Simulation summary

DD-RSH-CAM + a hydrogenic model with r2SCAN's band mass gives an aluminum-for-cadmium substitution (Al_Cd) in CdTe (cadmium telluride) (remark: spin-orbit coupling matters here, and is left out; this method missed its lab check) a charge-state transition level (+/0) referenced to the VBM of 1.95 eV and a charge-state transition level (+/0) under the CBM of 0.01 eV. Measurements on CdTe (F-43m) find a defect level below the conduction band of 14.04 meV (for Al, donor, Cd site, photoluminescence) and a defect level below the conduction band of 14 meV (for Al, donor, Cd site).

HSE06 hybrid DFT gives an antimony–carbon defect pair (Sb_Si–C_i) in Si (silicon) (in its lowest form at each charge) a relaxation volume in charge state 0 of 18.5 Å³, a minimum dE_f/dε over defect orientations for biaxial tensile strain in the (001) plane, charge state 0 of -234 meV/%, an upper bound over defect orientations of the formation energy change per unit tensile biaxial strain in the (001) plane, defect charge 0 of 41 meV/%, a rate of change of the formation energy with uniaxial-stress tensile strain along [110], q = 0, lowest value over orientations of -118 meV/% and a strain derivative of the defect formation energy for uniaxial stress along [110] (tensile strain positive), charge state 0, maximum over defect orientations of 58 meV/%.

G0W0@ωB97X-D3(BJ)//ωB97X-D3(BJ) predicts that gaseous CrBr4 (name: chromium tetrabromide) (remark: not checked against measurements) has an electron binding energy of occupied level 1, numbered downward from the highest with degenerate levels taken together of 10.2 eV, an electron binding energy of occupied level 2, numbered downward from the highest with degenerate levels taken together of 10.7 eV, an electron binding energy of occupied level 3, numbered downward from the highest with degenerate levels taken together of 11.9 eV, an electron binding energy of occupied level 4, numbered downward from the highest with degenerate levels taken together of 12.0 eV, an electron binding energy of occupied level 5, numbered downward from the highest with degenerate levels taken together of 12.0 eV and an electron binding energy of occupied level 6, numbered downward from the highest with degenerate levels taken together of 12.6 eV.

HSE06 hybrid DFT gives a carbon–vacancy defect pair (C_N–V_N) in cubic boron nitride (charge +1, spin 1/2, about Cs symmetry, nucleus: B with 4 N at 1.55 to 1.60 Å, 2.41 Å from the atom with the most spin, mean of 2 alike) a CQ(¹¹B) of 0.63 MHz, an EFG asymmetry parameter η of 0.23, an atomic spin population (Voronoi partitioning) of 0.007 electrons, a s-projected spin magnetization within the atom's PAW sphere of 0.001 electrons and an atomic p spin population ρp (PAW sphere) of 0.004 electrons.

rev-vdW-DF2 on r2SCAN+rVV10 geometries predicts that the reaction Al-O + H2O → Al-OH + H-O of one molecule with one Al-O bond in amorphous LaAlO3 (mean over 3 typical bonds) (remark: the same calculation in r2SCAN+rVV10 missed its lab check on reaction energies; a learned potential made the glass; the search is unsure in glasses with a metal; many such bonds gave no path; at some sites the attacked bond doesn't fully break) has an energy change on reaction, starting from the free gas and the gas-free glass (negative when favoured) of 0.43 eV.

r2SCAN+rVV10 predicts that one Kr atom on free-standing monolayer h-BN with a ten-atom hole (two fused rings) whose 8 rim atoms each carry one H (the relaxed defect's two sides differ, and one is called the upper, at the transition state for passing through) has an opening enlargement, mean lateral displacement of the nearest H atoms away from the guest of 0.16 Å.

rev-vdW-DF2 gives the decomposition of CH3CH2OH* to CH3CHOH* + H* on the (110) surface of molybdenum precovered with ethylbenzene at 1.7 molecules per square nanometer (1.75 nm² cell, PhEt: ethylbenzene) (remark: this method missed its lab check on clean surfaces' barriers; the search may have missed a lower arrangement of the layer; the clean surface's cell may differ in width) a TS energy shift, covered minus clean surface, gas-referenced of 0.20 eV.

PBEsol (partly with r2SCAN force constants) + T-matrix and Boltzmann transport gives a lead-for-carbon substitution (Pb_C) in 3C-silicon carbide in No. 216 (charge +3, 3 unpaired electrons, no free-carrier scattering, 1e20 defects/cm³) (remark: the same calculation in r2SCAN missed its lab check on dopants that give free carriers; leaves out scattering by the defect's spin or reorientation; from a small supercell, whose images affect the defect strongly) an average mass-only phonon-defect scattering rate at 2 THz of 6.8 ns⁻¹, an average mass-only phonon-defect scattering rate at 3 THz of 130 ns⁻¹, an average mass-only phonon-defect scattering rate at 4 THz of 790 ns⁻¹, an average mass-only phonon-defect scattering rate at 6 THz of 100 ns⁻¹, an average mass-only phonon-defect scattering rate at 8 THz of 64 ns⁻¹ and an average mass-only phonon-defect scattering rate at 12 THz of 95 ns⁻¹.

PBEsol on rescaled r2SCAN geometries predicts that a boron interstitial defect (B_i) in Al3Ni2 in No. 164 (most stable site, B taken from B2H6 with release of H2) (remark: not checked against measurements; the lowest interstitial has a host atom off its site, which may take a high barrier to reach; in the undisturbed crystal it would dissolve less, bind to vacancies more strongly and perhaps move faster) has a solution energy without ZPE correction of 1.69 eV and an energy of solution corrected for zero-point vibrations using r2SCAN frequencies of 1.31 eV.

rev-vdW-DF2 gives cleavage of SiHCl3* into SiCl3* + H* on a CoSi2(111) slab terminated by Si and pre-covered by 1.8 PF3 per nm² (1.12 nm² cell) (remark: this method missed its lab check on clean surfaces' barriers; DFT didn't follow the whole path) an Ea from the adsorbed reactant of 0.65 eV, an apparent activation energy relative to the gas-phase reactant of 0.17 eV and a TS energy shift, covered minus clean surface, gas-referenced of -0.04 eV.

r2SCAN on HSE06 geometries gives a lithium–vacancy defect pair (Li_Ga–V_O) in β-gallium oxide in No. 12 (charge +2, spin 1, on the Ga site with 4 O at a mean 1.84 Å and the O site with 3 Ga at a mean 1.91 Å, about Cs symmetry, nucleus: Ga with 6 O at 1.94 to 2.12 Å, 3.45 Å from the atom with the most spin, mean of 2 alike) a nuclear quadrupole coupling constant (NQCC) of gallium-69 of -19.6 MHz and an atomic spin population (Voronoi partitioning) of -0.002 electrons.

optB86b-vdW on r2SCAN geometries predicts that dissolved Os in Ta4N5 in I4/m (rich limits set by the pure elements or spontaneous vacancies, ignoring other compounds) (remark: not checked against measurements) has an activation energy for interstitial diffusion at equilibrium under Ta-rich conditions, referenced to the most stable site of 5.70 eV and an activation energy for interstitial diffusion at equilibrium under N-rich conditions, referenced to the most stable site of 6.54 eV.

LAK on r2SCAN geometries predicts that a Zn atom (bonded to 4 O; 2.46 Å from the defect) at interstitial H (charge +1; as a hydroxyl; nearest metals Zn at 2.5 Å, Zn at 2.5 Å, Zn at 2.5 Å, Zn at 2.8 Å and Zn at 2.8 Å) in amorphous Ga-Zn mixed oxide with a molar Ga-to-Zn ratio of 1:2 (remark: such values missed their lab check; a learned potential made the glass; the sign means little, as η is near 1) has a ⁶⁷Zn quadrupolar coupling constant C_Q of -19.3 MHz.

r2SCAN+rVV10 gives a rutile TiO2 supercell (16 formula units) with 1 Sr and 2 Ta substituting for Ti atoms (lowest arrangement found, stress-free, space group P1) (remark: not checked against measurements; the rutile cell can't hold a distortion that may lower it) a fraction of O character at the top of the valence band of 0.98, a proportion of the conduction band edge derived from titanium states of 0.88, a proportion of the conduction band edge derived from oxygen states of 0.06 and a proportion of the conduction band edge derived from tantalum states of 0.06.

PBEsol on HSE06 geometries gives a tantalum–yttrium defect pair (Ta_Zr–Y_Zr) in monoclinic zirconia (charge +1, spin 1/2, about C1 symmetry, nucleus: Ta with 7 O at 1.91 to 2.23 Å, part of the defect, 3.71 Å from the atom with the most spin) (remark: transition-metal guests' couplings missed their lab check; the isotropic part lacks core polarization) a tantalum-181 axial hyperfine constant (A∥ − a)/2 of 0.12 MHz.

RPBE + harmonic transition-state theory on rescaled r2SCAN geometries and vibrations gives fluorine hopping between interstitial positions in Hf (hafnium) in No. 194 (in the fastest direction, nearly isotropic, under 1 bar each of HF and H2, as if the solution stayed dilute and no compound formed) (remark: not checked against measurements) a base-10 logarithm of the permeability in atoms per meter per second at 800 °C of 13.9.